Computed values

compound  space group  theory  theoretical bandgap energy [eV]
C5H3NOS  P2_1/c  r2SCAN+rVV10  2.79